r2SCAN+D3(BJ)-ATM run on tetragonal Ti₅Se₄ (No. 87), sodium dopant on a titanium site (7-fold site), 20% Na finished: average DOS within approximately ±0.4 eV of the Fermi level = 0.755 states/eV per atom
PBEsol run on monoclinic CoIr₄ (No. 12) (remark: doubtful: it relaxed to a cell whose proportions differ from the given one's by over 8%) finished: average DOS within approximately ±0.4 eV of the Fermi level = 1.133 states/eV per atom, electron spin polarization in an energy window around EF = -0.47 %, maximum local spin moment = 1.036 μB
PBEsol run on monoclinic AgCa₅ (No. 12) finished: average DOS within approximately ±0.4 eV of the Fermi level = 1.109 states/eV per atom
M11-L run on trigonal Bi₂Hf₄AsP (No. 164) finished: average DOS within approximately ±0.4 eV of the Fermi level = 0.349 states/eV per atom